Simulation summary

When one impact of a neutral 15 eV He atom on bare W(100) (incident along the normal, on a line that passes 0.90 Å from W at the top and 1.31 Å from W 1.5 Å below the top, slab at 0 K, depths below the host's highest atom, negative above it) is calculated with r²SCAN molecular dynamics (remark: one trajectory, not a mean), the projectile–nearest-atom separation at 13.7 fs is 1.52 angstrom, the projectile–nearest-atom separation at 16.7 fs is 1.41 angstrom, the projectile–nearest-atom separation at 22.5 fs is 1.69 angstrom, the projectile–nearest-atom separation at 28.3 fs is 1.59 angstrom, the projectile–nearest-atom separation at 36 fs is 2.74 angstrom and the projectile–nearest-atom separation at 41 fs is 3.56 angstrom.
We ran detailed balance with unit sticking on rev-vdW-DF2 on the Mo2N(001) slab (β phase, Mo/N termination) with C2H6 adsorbed (remark: this method missed its lab check on binding energies) and found that its desorption rate constant at 200 °C, log10(k/s⁻¹) is 11.5, its desorption rate constant at 300 °C, log10(k/s⁻¹) is 12.0 and its desorption rate constant at 400 °C, log10(k/s⁻¹) is 12.3.
We ran DFT-HSE06 on the Al_Si–F_O center in α-quartz SiO2 (No. 154) (charge -1, spin 1/2, about C1 symmetry, nucleus: F with 1 Al at 1.76 Å, part of the defect, 2.08 Å from the atom with the most spin) (remark: this charge is never the stable one; in a test radical the isotropic part was over 25% off the all-electron value) and found that its smallest-magnitude principal value of the ¹⁹F hyperfine tensor is 750 MHz, its middle-magnitude ¹⁹F HFC tensor principal component is 755 MHz, its ¹⁹F principal hyperfine coupling constant (largest in magnitude) is 1391 MHz and its core-electron contribution A1c to the ¹⁹F Fermi contact term is -132 MHz.
When a Br atom (in Br2Ge; bonded to Ge, and to 3 Cu of the surface; one of 2 alike) of reacted GeBr4 (split into Br2Ge (on Cu) and 2 × Br (on Cu)) on bare Cu(111) (coverage 1.14 per nm²) is calculated with r²SCAN+rVV10 (remark: other products may be lower), the bromine–germanium bond length is 2.75 angstrom, the shortest Br–Cu bond length to the surface is 2.56 angstrom, the maximum Br–Cu bond distance to the substrate is 2.78 angstrom and the vertical distance above the highest heavy atom of the adsorbate-free surface is 2.2 angstrom.
We ran optB88-vdW//r²SCAN+rVV10 on the reaction C3H9Si* + H2O → C3H10OSi + H* at a full inhibitor layer of (dimethylamino)trimethylsilane (bound by SiMe3(NMe2) + H* → SiC3H9* + C2H7N; 3.4 per nm²) on amorphous TiO2 film surface with an areal OH density of 4.1/nm² (in-plane cell area 1.46 nm²) (remark: r2SCAN+rVV10 missed its lab check on layers' densities and losses; one patch of a glass that a learned potential made) and found that its activation barrier from the adsorbed state is 1.23 eV, its TS energy relative to separated reactants is 0.78 eV, its reaction energy from the separated reactants to the adsorbed products is -0.39 eV, its reaction energy between isolated reactants and isolated products is 0.79 eV and its by-product desorption energy is 1.18 eV.
We ran DFT-r2SCAN on an O atom (bonded to 1 In, 1 Ga and 2 Zn at 1.84 to 2.15 Å) in amorphous multicomponent oxide with In, Ga and Zn cations in a mole ratio of 3:1:1 (defect-free quenched configuration #2) (remark: such values missed their lab check; a learned potential made the glass; the sign means little, as η is near 1) and found that its oxygen-17 quadrupolar coupling C_Q is -2.55 MHz and its quadrupolar asymmetry parameter ηQ is 0.93.
When a Cu_i center in γ-InSe is calculated with DD-RSH-CAM + a hydrogenic model with r²SCAN's band mass (remark: a lower state may be missing; less sure for a partly filled d or f shell; this method missed its lab check), the charge-state transition level (0/+) referenced to the VBM is 1.43 eV and the charge-state transition level (0/+) under the CBM is 0.02 eV.
When BCl3 adsorbate on Si(110) with a complete Si–H termination layer (adsorbed as the whole molecule, 0.80 per square nanometre) is calculated with r²SCAN+rVV10, the surface deformation energy is 0.00 eV, the adsorbate preparation energy is 0.00 eV, the interaction energy of the deformed adsorbate and surface is -0.28 eV, the dispersion component of the adsorption energy from the nonlocal correlation functional is -0.20 eV, the zero-point vibrational energy difference upon adsorption is 0.01 eV and the maximum harmonic frequency of the adsorbate is 943 cm^-1.